[DD-PBE0 on HSE06 geometries] diamond cubic Si [Fd-3m], Au on Si's site, charge +1, spin 1, about Cs symmetry, nucleus: Au with 4 Si at 2.44 to 2.47 Å, part of the defect and with the most spin (remark: the ground state is unsure): N↑ − N↓ in the atom's Voronoi cell = 0.314 electrons